Simulation summary

CH3CO* → CH3C* + O* on Ru(0001) was studied in optB88-vdW//rev-vdW-DF2 (remark: not checked against measurements), where its reaction energy E_rxn, non-interacting separate adsorbates equals -1.17 eV.
The reaction Mo(CO)6 → Mo(CO)5* + CO* at a full inhibitor layer of 1,2,4-triazole (bound by triazole → C2H3N3*; 2.6 per nm²) on clean Mo(110) (1.54 nm² cell) was studied in rev-vdW-DF2//r2SCAN+rVV10 (remark: not checked against measurements; other bonds change too; the inhibitors move aside, over an unknown barrier), where its ΔE_r for forming the adsorbed products from the non-interacting reactants equals -1.81 eV.